At the DFT-r2SCAN level, Zn4InCrO7 [P63/mmc] shows a net moment of 0.23 μB/atom. According to DFT (LDA), CrVO2S2 [Cmmm] has a net moment of 0.49 μB/atom. At the DFT (LDA) level, CuIn2GeO6 [P-6m2] shows a net moment of 0.10 μB/atom. At the RPBE level, Bi2FeAlO6 [R3] (+2.4% uniaxial strain along [1-100]) (remark: not the ground state) shows a net moment of 0.50 μB/atom.